r2SCAN meta-GGA run on BaSrPdGa (R3m), at 2 GPa (remark: without LO-TO splitting) finished: highest zone-center phonon = 190 cm⁻¹
HSE06 hybrid DFT run on ordered Mg₀.₅Hg₀.₅Se (P-4m2, No. 115), +3.6% biaxial (001) strain at constant perpendicular cell length (remark: without LO-TO splitting) finished: highest zone-center phonon = 245 cm⁻¹